First-principles data

* neutral Ba atom interacting with a neutral Tl atom in vacuum, lowest electronic state found, relative to the separate atoms: scalar-relativistic CCSD(T) (remark: not checked against measurements; lacks spin-orbit coupling, which matters here) interaction energy (1.2 Å apart) 164.6 eV, interaction energy (1.3 Å apart) 111.3 eV, interaction energy (1.4 Å apart) 76.69 eV, interaction energy (1.5 Å apart) 53.60 eV, interaction energy (1.6 Å apart) 37.87 eV, interaction energy (1.8 Å apart) 19.31 eV
* an isolated pair of neutral C and Y atoms, lowest electronic state found, relative to the separate atoms: scalar-relativistic PBE0 (remark: not checked against measurements) interaction energy (0.4 Å apart) 968.0 eV, interaction energy (0.45 Å apart) 701.0 eV, interaction energy (0.5 Å apart) 520.7 eV, interaction energy (0.6 Å apart) 304.2 eV, interaction energy (0.7 Å apart) 183.2 eV, interaction energy (0.8 Å apart) 109.2 eV
* neutral Rb atom interacting with a neutral La atom in vacuum, lowest electronic state found, relative to the separate atoms: scalar-relativistic Hartree-Fock (remark: not checked against measurements) interaction energy (1.4 Å apart) 70.05 eV, interaction energy (1.5 Å apart) 50.83 eV, interaction energy (1.6 Å apart) 37.40 eV, interaction energy (1.8 Å apart) 20.66 eV, interaction energy (2 Å apart) 11.60 eV, interaction energy (2.2 Å apart) 6.491 eV
* neutral Cr atom interacting with a neutral Pb atom in vacuum, lowest electronic state found, relative to the separate atoms: scalar-relativistic Hartree-Fock (remark: not checked against measurements) interaction energy (0.3 Å apart) 10876.3 eV, interaction energy (0.35 Å apart) 7222.3 eV, interaction energy (0.4 Å apart) 4928.5 eV, interaction energy (0.45 Å apart) 3487.3 eV, interaction energy (0.5 Å apart) 2538.4 eV, interaction energy (0.6 Å apart) 1395.4 eV
* neutral As atom interacting with a neutral Tc atom in vacuum, lowest electronic state found, relative to the separate atoms: scalar-relativistic r²SCAN (remark: not checked against measurements) interaction energy (0.7 Å apart) 653.5 eV, interaction energy (0.8 Å apart) 398.8 eV, interaction energy (0.9 Å apart) 252.1 eV
* neutral Sn atom interacting with a neutral Te atom in vacuum, lowest electronic state found, relative to the separate atoms: scalar-relativistic LDA (remark: not checked against measurements) interaction energy (0.8 Å apart) 735.2 eV, interaction energy (0.9 Å apart) 467.8 eV, interaction energy (1 Å apart) 295.4 eV, interaction energy (1.1 Å apart) 187.4 eV, interaction energy (1.2 Å apart) 120.3 eV, interaction energy (1.3 Å apart) 77.97 eV
* neutral He atom interacting with a neutral O atom in vacuum, lowest electronic state found, relative to the separate atoms: scalar-relativistic CCSD(T) (remark: not checked against measurements) interaction energy (1.2 Å apart) 2.562 eV, interaction energy (1.3 Å apart) 2.419 eV, interaction energy (1.4 Å apart) 1.650 eV, interaction energy (1.5 Å apart) 1.114 eV, interaction energy (1.6 Å apart) 0.746 eV, interaction energy (1.8 Å apart) 0.323 eV
* neutral Ga atom interacting with a neutral Ru atom in vacuum, lowest electronic state found, relative to the separate atoms: scalar-relativistic Hartree-Fock (remark: not checked against measurements) interaction energy (0.3 Å apart) 8602.5 eV, interaction energy (0.35 Å apart) 5774.3 eV, interaction energy (0.4 Å apart) 3999.0 eV, interaction energy (0.45 Å apart) 2880.3 eV, interaction energy (0.5 Å apart) 2105.2 eV, interaction energy (0.6 Å apart) 1097.8 eV